First-principles data

NbN electrode on HfO2/SiO2 (1.8 nm/1 nm) with 1 cap-plane La, 3 oxygen-plane N and 2 of the second-plane sites unoccupied; GGA-PBEsol; work of separation: 6.51 J/m²